First-principles data

At the RPBE//rev-vdW-DF2 level, CH₃NCCH₂ on CsCl-structured RuSi(110), mixed Ru/Si termination (remark: the same calculation in rev-vdW-DF2 missed its lab check) shows an adsorption energy ΔE_ads (exothermic negative) of -0.51 eV and a formation energy referenced to gas-phase CH₄, NH₃ and H₂ of 4.86 eV.
According to HSE06 (partly with r2SCAN force constants) + T-matrix and Boltzmann transport, Sb incorporated on the B sublattice (Sb_B) in cubic boron nitride (BN) in F-43m, no. 216 (neutral, 1e20 defects/cm³) (remark: the same calculation in r2SCAN missed its lab check; from a small supercell, whose images affect the defect strongly) has an average phonon-defect relaxation rate 1/τ at 3 THz, force-constant change only of 0.64 ns⁻¹, an average phonon-defect relaxation rate 1/τ at 4 THz, force-constant change only of 2.2 ns⁻¹, an average phonon-defect relaxation rate 1/τ at 6 THz, force-constant change only of 16 ns⁻¹, an average phonon-defect relaxation rate 1/τ at 8 THz, force-constant change only of 96 ns⁻¹, an average phonon-defect relaxation rate 1/τ at 12 THz, force-constant change only of 230 ns⁻¹ and an average phonon-defect relaxation rate 1/τ at 16 THz, force-constant change only of 180 ns⁻¹.
At the optB88-vdW//rev-vdW-DF2 level, HF* on F-precovered Mo(321), 10.8 F nm⁻² (1.11 nm² cell) (remark: the same calculation in rev-vdW-DF2 missed its lab check on clean surfaces) shows an adsorption energy ΔE_ads (exothermic negative) of -0.29 eV.
At the PBEsol on r2SCAN geometries level, the model's only Ta atom bonded to four O in the amorphous Ta2O5 in a stack of amorphous Ta2O5 between TiN(001) electrodes with 5.2 more O per nm² (remark: atoms' shifts narrowly missed their lab check; one small model of the interface; the shift's zero is unsure by a few tenths of an eV) shows an initial-state Ta 4f binding-energy shift (relative to the mean line 3 to 5.5 Å from the metal in the amorphous Ta2O5) of -0.10 eV.
According to DFT (r2SCAN), a near-interface Si DB (three Si back bonds) with extra F in Si₂N₂O/Si(001) (1.0 Å into the Si from interface 2) (remark: one site in one model; the site was built around H, so may be tight; a lower structure may be missing; not checked against measurements) has a ΔE_rxn for passivation (ref. molecular F₂, E_F at Si midgap, neg. = exothermic) of -4.65 eV and an E(products) − E(reactants) for passivation by HF yielding 1/2 H₂, with ε_F at silicon midgap of -1.83 eV.
At the rev-vdW-DF2 level, CH₂CH/NiAl(110) with mixed Al/Ni termination shows a shortest interfacial C–Al bond, adsorbate C to surface Al of 1.98 Å, a shortest interfacial C–Ni bond, adsorbate C to surface Ni of 2.11 Å, a maximum C-H bond length within the adsorbate of 1.14 Å and an intramolecular C–C bond length of the adsorbed species of 1.41 Å.
At the RPBE level, Os on Ni's site at the 1/2⟨110⟩ edge dislocation in cubic nickel (Ni) in Fm-3m, no. 225 (Burgers vector 1/2⟨110⟩, line along ⟨112⟩, glide plane (111), one defect per 8.7 Å of line) (remark: the same calculation in r2SCAN missed its lab check) shows a binding energy to the dislocation (positive = attractive) of 0.18 eV.
According to DFT (r2SCAN), orthorhombic titanium disilicide (TiSi₂) in Fddd, no. 70 (C54 structure, axes b < a < c, in tension along [011], other stresses relaxed) has a true stress at 1% elongation of 3.39 GPa, a true stress at 2.5% elongation of 8.03 GPa, a true stress at 5% elongation of 14.4 GPa, a true stress at 7.5% elongation of 19.6 GPa and a true stress at 10% elongation of 23.8 GPa.
According to harmonic transition-state theory on RPBE//rev-vdW-DF2, the reaction Ru(acac)3* + O* → Ru(acac)2* + CH3C(O)2CHC(CH3)O* on Ru(0001) precovered with 5.0 O per nm² (1.59 nm² cell, acac: acetylacetonate) (remark: the barrier may be far too high, as the path may not begin at the reactant's lowest pose; the barrier may be too low, as DFT didn't follow the whole path; DFT didn't follow the whole path; may be too fast, as any rise to the separated fragments isn't counted) has a log10(k_f/s⁻¹) at 200 °C, per site at unit coverages of -8.5, a log10(k_f/s⁻¹) at 300 °C, per site at unit coverages of -4.8 and a log10(k_f/s⁻¹) at 400 °C, per site at unit coverages of -2.2.
According to r2SCAN on PBEsol geometries, randomly placed Mo vacancies in cubic trimolybdenum silicide (Mo₃Si) in Pm-3n, no. 223 (12.0 per 100 lattice sites, or 16% of the Mo sites) has a N(E_F) of 0.58 states/(eV atom).
According to HSE06 (partly with r2SCAN force constants) + T-matrix and Boltzmann transport, Sb incorporated on the Al sublattice (Sb_Al) in cubic aluminum phosphide (neutral, 1e20 defects/cm³) (remark: the same calculation in r2SCAN missed its lab check; from a small supercell, whose images affect the defect strongly; rough, as an atom is too loosely held to be harmonic; the force constants are rough) has a mean phonon-defect scattering rate τ⁻¹ at 1 THz from the mass perturbation V_M alone of 0.52 ns⁻¹, a mean phonon-defect scattering rate τ⁻¹ at 1.5 THz from the mass perturbation V_M alone of 4.2 ns⁻¹, a mean phonon-defect scattering rate τ⁻¹ at 2 THz from the mass perturbation V_M alone of 30 ns⁻¹, a mean phonon-defect scattering rate τ⁻¹ at 3 THz from the mass perturbation V_M alone of 200 ns⁻¹, a mean phonon-defect scattering rate τ⁻¹ at 4 THz from the mass perturbation V_M alone of 70 ns⁻¹ and a mean phonon-defect scattering rate τ⁻¹ at 6 THz from the mass perturbation V_M alone of 56 ns⁻¹.
According to rev-vdW-DF2, the reaction cyclo[C(CCH3)CCHCHCH]* → cyclo[CCCHCHCH]* + CH3C* on Si-terminated CoSi2(111) (remark: this method missed its lab check) has an energy barrier for the surface reaction from the adsorbed initial state of 1.31 eV.
At the DFT (LDA) level, an α-In2Se3-type monolayer of In2S3 in its polar form (the polar form is taken with its fourfold metal below and sixfold above, in an applied vertical field D/ε0, positive upward, atoms held fixed) (remark: not checked against measurements) shows a calculated energy band gap for an external field strength of -2 V/nm of 1.213 eV, a calculated energy band gap for an external field strength of -1 V/nm of 1.176 eV, a calculated energy band gap for an external field strength of -0.4 V/nm of 1.153 eV, a calculated energy band gap for an external field strength of 0 V/nm of 1.138 eV, a calculated energy band gap for an external field strength of 0.4 V/nm of 1.123 eV and a calculated energy band gap for an external field strength of 1 V/nm of 1.100 eV.
According to r2SCAN+rVV10, HfO₂:Mg (Pca2₁, 3.12% cation-site substitution, 1.56% of O sites vacant for charge balance) ((001) film at +1% biaxial strain, one quasi-random Hf31MgO63 cell, single domain, axis 1 the long one and 3 along the polarization as counted from fluorite) has a clamped-ion piezoelectric constant e33 of 0.56 C/m2, a relaxed-ion minus clamped-ion piezoelectric constant e33 of -2.13 C/m2 and an unrelaxed-ion elastic constant C33 of 438 GPa.
At the r2SCAN-D4/SMD//B3LYP-D4 level, Si–O bond cleavage in Si(OH)₃-OB(OH)₂ (a borosilicate glass cluster model) by HF₂⁻ in aqueous solution (3 further explicit waters, etchant at 1 mol/L, associative path) (remark: this method missed its lab check) shows a Gibbs free energy of activation ΔG‡ at 25 °C for the greatest climb from the reactants or any previously reached minimum of 32.0 kJ/mol and a log₁₀(k_TST/s⁻¹) per bond (25 °C, [etchant] = 1 M) of 7.2.
At the optB88-vdW//r2SCAN+rVV10 level, the reaction Hf(NMe2)4 → Hf(NMe2)3* + NMe2* (Hf(NMe2)4 = tetrakis(dimethylamido)hafnium) at a full inhibitor layer of aniline (bound by aniline + OH* → C6H6N* + H2O; 4.2 per nm²), less one molecule per cell, on OH-covered Cu₂O(100) (5.6 bridging OH per nm²), a model for native Cu oxide (1.43 nm² cell) (remark: not checked against measurements; the top may be a constrained point on the way into the layer) shows a ΔE_TS (vs. separated reactants) of 1.10 eV.
According to B2GP-PLYP-D3(BJ)//ωB97X-D3(BJ), gaseous InCl(NEt2) (name: chloro(diethylamido)indium) (remark: not checked against measurements) has a vertical IE of 8.36 eV, a vertical electron affinity of 1.47 eV, an EA_adiab of 2.47 eV and a negative-ion vertical detachment energy of 3.09 eV.
At the a mean-field microkinetic model on r2SCAN+rVV10//rev-vdW-DF2 (worse than guessing on published processes) level, thermal ALD of Ir on Ir(111) from IrCl(CO)3, then H2O (doses: 10 Pa for 2 s then 100 Pa for 10 s, with 5 s purges) (remark: this model missed its lab check; the model has no sink for the precursor's carbon, so any that stays limits growth; no growth of Ir; that may be false, as this functional puts deposition too far uphill; not yet steady) shows a net GPC (Ir, 100 °C) of 0.017 atoms/nm².
According to B2GP-PLYP-D3(BJ)//ωB97X-D3(BJ), the gas-phase dissociative electron attachment e⁻ + SiH(NH2)2 → Si(NH2)2 + H⁻ (remark: not checked against measurements) has a 0 K thermochemical limit for the reaction of 1.18 eV.
At the r2SCAN+rVV10 level, an isolated slab with 8 metal-atom layers built from bulk P42/nmc ZrO₂ in the (112) orientation (indexed on a 3.6 × 3.6 × 5.2 Å cell, with 3 HF taken up on each face per 37 Å² cell) (remark: not checked against measurements; it may have no barrier to the lower form; only metastable) shows an average cation Bader charge in cation layer 1 from the surface (averaged over both surfaces) of 2.74 e, an average cation Bader charge in cation layer 2 from the surface (averaged over both surfaces) of 2.69 e, an average cation Bader charge in cation layer 3 from the surface (averaged over both surfaces) of 2.68 e and an average cation Bader charge in cation layer 4 from the surface (averaged over both surfaces) of 2.68 e.
According to DD-r2SCAN, Al on Zn's site in wurtzite ZnO in P63mc (in its lowest form at each charge) (remark: not checked against measurements) has a charge-state +1 relaxation volume, Fermi level pinned to the valence band edge of -2.1 Å³, a V_rel (q = +1, E_F = CBM) of 0.4 Å³, a slope of defect formation energy vs. (001) biaxial tensile strain, charge state +1, Fermi level at VBM of 7 meV/% and a first derivative of the defect formation energy with respect to tensile strain, [100] uniaxial stress, q = +1, Fermi level pinned at the top of the valence band of 2 meV/%.
According to r2SCAN-D4//ωB97X-D3(BJ), the removal of one bromine atom from an isolated RuBr(CO)₄ molecule to leave Ru(CO)₄ (remark: not checked against measurements) has a bond dissociation energy at 0 K of 2.47 eV.
According to r2SCAN+rVV10, the reaction Si-H + H2O → Si-OH + H2 of one molecule with one Si-H bond in hydrogenated amorphous silicon carbonitride (SiCN:H) with 39% H (modelled as Si36N22C28H54) (mean over 3 typical bonds) (remark: this method missed its lab check on reaction energies; the glass is a bond-switching model) has an energy of reaction (referenced to the free gas and pristine glass, with the byproduct desorbed to the gas phase, negative when favorable) of -1.06 eV.
At the r2SCAN+rVV10 level, the otherwise clean, siloxane-terminated (0001) surface of α-quartz SiO₂ at an adsorbed HBr coverage of 3.5 nm⁻² (1.44 nm² cell) (remark: a rebuilt layer, which a real surface needn't reach) shows a q_Br from Bader charge analysis, averaged over added Br with 1 Si in the first coordination shell of -0.73 e and an average Br–Si bond length of added Br bonded to 1 Si of 2.206 Å.
At the ωB97X-D3(BJ) level, gaseous Zn(acac) (name: (acetylacetonato)zinc) shows a zero-point energy correction of 3.076 eV.
According to r2SCAN+rVV10//rev-vdW-DF2, the reaction Si(CH3)2(N(C(CH3)(NCH(CH3)2))(CH(CH3)2))* → iPr-amd* + Si(CH3)2* on Cu(111) (iPr-amd: N,N'-diisopropylacetamidinate) (remark: the same calculation in rev-vdW-DF2 missed its lab check) has an energy barrier for the surface reaction from the adsorbed initial state of 0.63 eV.
At the DFT (r2SCAN) level, a Zn atom (bonded to 4 O; 2.73 Å from the defect) at an O vacancy (charge +2; the missing O was bonded to 1 Ga and 3 Zn; nearest metals Ga at 1.8 Å, Zn at 2.0 Å, Zn at 2.2 Å, Zn at 2.7 Å and In at 3.6 Å) in amorphous In-Ga-Zn oxide (In:Ga:Zn = 2:1:2) (remark: such values missed their lab check; a learned potential made the glass) shows a ⁶⁷Zn NQCC (C_Q) of -21.0 MHz and an electric field gradient asymmetry parameter of 0.65.
According to HSE06 ΔSCF on r2SCAN geometries, the vacancy-Mg pair (V_O–Mg_Ga) in monoclinic gallium oxide (charge -1, on the O site with 3 Ga at 1.84 to 1.94 Å and the Ga site with 6 O at 1.94 to 2.07 Å, atom: Ga with 3 O at 1.88 to 1.94 Å and 1 Ga at 2.50 Å, 1.6 Å from the defect) (remark: such values missed their lab check, which had only other elements) has a ΔE_B(Ga 2p) relative to the same site in the perfect lattice of -0.69 eV and a ΔE_B(Ga 2p) relative to the perfect-crystal Ga site average of -0.64 eV.
At the ωB97X-D3(BJ) level, the reactant complex of the gas-phase reaction Ru(acac)2(CO) + SiH3OH → RuH(OSiH3)(acac)2(CO) (singlet; second reactant: a molecular model of a lone silanol, in its smallest model; surface modeled: silica; acac: acetylacetonate) shows a S − ΣS(free reactants) at 298 K, 1 bar of -176.6 J/(mol K), a d(Ru–Si) of the additional bond between the reactants of 2.56 Å, a Mayer bond order (MBO) of the additional Ru–Si bond linking the reactants of 0.51, a d(Ru–H) of the additional bond between the reactants of 1.66 Å, a Mayer bond order (MBO) of the additional Ru–H bond linking the reactants of 0.45 and a Hirshfeld fragment charge (first reactant) of 0.04 e.
At the RPBE on r2SCAN geometries level, iridium in place of an tungsten atom in amorphous W₃₆Si₁₄N₅₀ (mean over sites) (remark: not checked against measurements; a learned potential made the glass; some hops don't start from their lowest state; only 2 sites gave a value; sites were chosen for an easy hop of the host's atom) shows a solute–vacancy binding energy for an adjacent W vacancy (positive = attraction) of -0.17 eV.
According to DFT-PBEsol, ScPtIn in P-62m (r2SCAN structure) has a product of bulk resistivity and electron mean free path for current along a, with constant mean free path of 21.6 ×10⁻¹⁶ Ω m², a c-axis ρ₀λ figure of merit in the constant-mean-free-path approximation of 9.33 ×10⁻¹⁶ Ω m² and a resistivity scaling figure of merit ρλ (constant-λ approximation, from orientation-averaged σ) of 15.0 ×10⁻¹⁶ Ω m².
At the DFT (r2SCAN) level, a Ga dangling bond back-bonded to three N atoms near the interface of Si₃N₄ on the polar faces of Al₀.₂₅Ga₀.₇₅N (0.6 Å into the Al0.25Ga0.75N from interface 1, the metal face, (0001), of Al0.25Ga0.75N against Si3N4, total charge 0, reaction: Ga• + H2 → Ga-H + H) (remark: one path at one site in one model; the released atom ends up bonded, not free; an end point may not be fully relaxed; the path dips below its start; not checked against measurements) shows an initial-state energy relative to the isolated neutral dangling bond and gas-phase H₂ of 0.71 eV.